Simulation summary

| Crystal | Symmetry | Case | Theory | Remark | Energy of substitution [eV] |
|---|---|---|---|---|---|
| ordered MoSSe0.5Te0.5 | P3m1 | Br_{Se} center, site fraction 1/4 | r2SCAN+rVV10 | doubtful: it includes the strain energy of another functional's geometry | 1.09 |